First-principles data

Q: What does LDA give for orthorhombic Cs2Sn2Br3I3 (space group Pmmm, #47)?
A: The atomic volume is 41.1 A^3/atom.

Q: What does PBEsol give for orthorhombic Ni5Al3 (space group Cmmm, #65)?
A: The atomic volume is 11.3 A^3/atom.

Q: What does LDA give for hexagonal ZrMoS4 (space group P-6m2, #187)?
A: The atomic volume is 18.7 A^3/atom.

Q: What does HSEsol give for rhombohedral V2MnCoAs2 (space group R3m, #160) ((11-20) plane strained biaxially by -3%)?
A: The calculated band gap is 1.00 eV.

Q: What does LDA give for Ag2PNS4 (space group Cm) (+1.6% biaxial strain in the (001) plane)?
A: The N(E) within ~0.2 eV of EF is 0.411 states/eV per atom, the ΔE vs. the undeformed cell is 0.438 meV atom⁻¹ and the mean in-plane normal stress in the tension-positive convention is 0.267 GPa.

Task: estimate the LAK result for trigonal YInGa2O6 (space group P-3m1, #164) ((0001) plane strained biaxially by +3%).
Answer: harmonic average of the effective mass of holes over crystal directions 2.101 mₑ

Task: estimate the MACE-MPA-0 (machine-learned potential) result for cubic Cu4Ti3Al (space group Im-3m, #229).
Answer: Hill-averaged shear modulus GH 24.35 GPa, Hill Young's modulus EH 68.24 GPa, C11 116.5 GPa, C12 114.2 GPa, C44 75.74 GPa and ν (Hill average) 0.401

Task: estimate the PET-MAD-S 1.6 (machine-learned potential) result for a 2D form of ZrAsBr (under an in-plane biaxial strain of +1%) (remark: without LO-TO splitting).
Answer: highest optical phonon frequency at Γ 254 cm-1